Computed values

We ran r2SCAN+rVV10//rev-vdW-DF2 on the surface reaction NH₃(ads) + O(ads) → NH₂(ads) + OH(ads) on Si-terminated HfSi(210) (lattice parameters b < c < a) (remark: the same calculation in rev-vdW-DF2 missed its lab check) and found that its activation barrier from the separately adsorbed reactants is 1.53 eV. We ran rev-vdW-DF2 on the reaction NH₂* + O* → NH* + OH* on Si-terminated Mo₅Si₃(110) (remark: this method missed its lab check) and found that its activation barrier from the separately adsorbed reactants is 1.89 eV. When the reaction MoH2Cp2* + H* → MoH2(Cp)* + CpH* on Mo(111) is calculated with r2SCAN+rVV10//rev-vdW-DF2 (remark: the same calculation in rev-vdW-DF2 missed its lab check; an adsorbate's ring lies on the surface, and has nearly left its metal; the saddle is only one stage's, and another may be higher; the barrier may be far too high, as the path may not begin at the reactant's lowest pose; DFT didn't follow the whole path), the activation barrier from the separately adsorbed reactants is 1.98 eV. We ran optB88-vdW//rev-vdW-DF2 on Mo(OH)Cl₄_ads + H_ads → MoCl₄_ads + H₂O_ads on mixed Mo/Si-terminated tetragonal MoSi₂(110) (remark: the same calculation in rev-vdW-DF2 missed its lab check; the saddle is only one stage's, and another may be higher; DFT didn't follow the whole path) and found that its activation barrier from the separately adsorbed reactants is 1.21 eV. We ran rev-vdW-DF2 on the reaction CCCHCHO* + O* → CCCHCO* + OH* on the Rh(100) surface (remark: this method missed its lab check) and found that its activation barrier from the separately adsorbed reactants is 1.45 eV. When the Langmuir–Hinshelwood step Zn(C₂H₅)₂* + WO₂Cl₂* → Zn(C₂H₅)₂Cl* + WO₂Cl* on W(110) is calculated with RPBE//rev-vdW-DF2 (remark: a pose with a barely broken bond is lower; the path's real top is probably higher; only an estimate, as no saddle converged), the activation barrier from the separately adsorbed reactants is 2.14 eV. We ran optB88-vdW//rev-vdW-DF2 on the Langmuir–Hinshelwood step acac(a) + HCOOH(a) → Hacac(a) + HCOO(a) over Ir(100) (Hacac: acetylacetone (enol), acac: acetylacetonate) (remark: the same calculation in rev-vdW-DF2 missed its lab check; the barrier may be too low, as DFT didn't follow the whole path; a lower minimum lies just before the saddle) and found that its activation barrier from the separately adsorbed reactants is 0.11 eV. We ran r2SCAN+rVV10//rev-vdW-DF2 on Al(C₂H₅)₃* + NiCl₂* -> Al(C₂H₅)₃Cl* + NiCl* on Al-terminated NiAl (100) (remark: the same calculation in rev-vdW-DF2 missed its lab check; close to its periodic image, so may depend on the cell's size; the barrier may be far too high, as the path may not begin at the reactant's lowest pose; only an estimate, as no saddle converged) and found that its activation barrier from the separately adsorbed reactants is 0.46 eV.